{"formula": "Mg2AgZnHg2", "sg": "C2/m", "xc": "hybrid DFT (HSE06)", "remark": "doubtful: the cell and its end members may not have kept one structure", "energy of mixing from Mg2AgZn3 and Mg2AgHg3 in the R-3m structure [meV/atom]": -8.390}
{"formula": "Mg2AgZn2Hg", "sg": "C2/m", "xc": "DFT-PBEsol", "remark": "doubtful: the cell and its end members may not have kept one structure", "energy of mixing from Mg2AgZn3 and Mg2AgHg3 in the R-3m structure [meV/atom]": -6.781}